Simulation summary

r²SCAN+D3(BJ) predicts that W₂S₃Te (Cm) has a directional harmonic mean hole mass ⟨1/mh*⟩⁻¹ of 0.842 m_0.